First-principles data

Compound, Case, Method, Distance from central Cr to ligand O [angstrom], Distance from central Cr to ligand N [angstrom], N–Cr–N interatomic angle [°], Smallest N–Cr–O valence angle [°], ∠(N–Cr–O)_max [°], O–Cr–O interatomic angle [°]
gaseous CrO2(NEtMe)2⁻, "doublet, anion of: bis(ethylmethylamido)dioxochromium", ωB97X-D3(BJ), 1.597, 1.887, 98, 108, 111, 119